Simulation summary

| Compound | Symmetry | System | Theory | Remark | Result |
|---|---|---|---|---|---|
| Y3C | Immm | - | Meep, on r2SCAN | - | wire-grid polarizer extinction ratio at 248 nm 12.9 dB; WGP transmittance at 248 nm 40 % |
| Hg2MnTe3 | Imm2 | - | Meep, on r2SCAN with the gap of HSE06 | - | wire-grid polarizer extinction ratio at 248 nm 24.2 dB; WGP transmittance at 248 nm 47 % |
| Bi2O2S | Pnnm | gap: HSE06, wavelength: 248, period: 100, width: 30, height: 150 | an index that was given by hand | a lower bound, with an index that was given by hand | wire-grid polarizer extinction ratio at 248 nm 66.1 dB |
| In3GaSe4 | P3m1 | gap: G0W0, wavelength: 248, period: 100, width: 30, height: 150 | Meep, on r2SCAN with the gap of G0W0@r2SCAN | - | wire-grid polarizer extinction ratio at 248 nm 42.8 dB; WGP transmittance at 248 nm 37 % |
| Cu5Co4AlO10 | R-3m | gap: HSE06, wavelength: 248, period: 100, width: 30, height: 150 | an index that was given by hand | with an index that was given by hand | wire-grid polarizer extinction ratio at 248 nm 63.1 dB; WGP transmittance at 248 nm 41 %; n (film, λ = 248 nm) 2.76; k_film(248 nm) 1.59 |
| NbSi2N4 | P6_3/mmc | - | Meep, on r2SCAN with the gap of HSE06 | - | wire-grid polarizer extinction ratio at 248 nm 18.0 dB; WGP transmittance at 248 nm 56 % |
| Li16Hf8WMo7O48 | P1 | - | Meep, on r2SCAN+U with the gap of HSE06 | - | wire-grid polarizer extinction ratio at 248 nm 44.4 dB; WGP transmittance at 248 nm 42 % |
| Sr2ZnReO6 | I4/m | - | Meep, on r2SCAN | - | wire-grid polarizer extinction ratio at 248 nm 13.9 dB; WGP transmittance at 248 nm 45 % |
| Gd2ZnAs2O | R-3m | gap: HSE06, wavelength: 248, period: 100, width: 30, height: 150 | Meep, on r2SCAN with the gap of HSE06 | - | wire-grid polarizer extinction ratio at 248 nm 34.0 dB; WGP transmittance at 248 nm 44 % |
| BaOs2B2 | I4/mmm | - | Meep, on r2SCAN | - | wire-grid polarizer extinction ratio at 248 nm 38.4 dB; WGP transmittance at 248 nm 43 % |
| Li2CuIn2AlTe6 | I-42d | - | Meep, on r2SCAN with the gap of HSE06 | - | wire-grid polarizer extinction ratio at 248 nm 52.9 dB; WGP transmittance at 248 nm 41 % |
| NaMgCdAlTe4 | I-4 | - | Meep, on r2SCAN with the gap of HSE06 | - | wire-grid polarizer extinction ratio at 248 nm 51.6 dB; WGP transmittance at 248 nm 40 % |
| Li6Mg2ZnSi3Te12 | I-4 | - | Meep, on r2SCAN with the gap of HSE06 | - | wire-grid polarizer extinction ratio at 248 nm 55.9 dB; WGP transmittance at 248 nm 40 % |
| SrMgPF | P4/nmm | - | Meep, on r2SCAN with the gap of HSE06 | - | wire-grid polarizer extinction ratio at 248 nm 42.4 dB; WGP transmittance at 248 nm 40 % |
| LiVN2 | I-42d | - | Meep, on r2SCAN with the gap of HSE06 | - | wire-grid polarizer extinction ratio at 248 nm 29.7 dB; WGP transmittance at 248 nm 45 % |
| Bi4O4TeCl2 | I4/mmm | gap: HSE06, wavelength: 248, period: 100, width: 30, height: 150 | Meep, on r2SCAN with the gap of HSE06 | - | wire-grid polarizer extinction ratio at 248 nm 37.6 dB; WGP transmittance at 248 nm 43 % |